compound  symmetry  functional  energy of formation [eV per atom]
Hf$_{2}$GaP  #63  PBEsol  -0.95
Sc$_{2}$Ru$_{3}$In  #65  r2SCAN  -0.43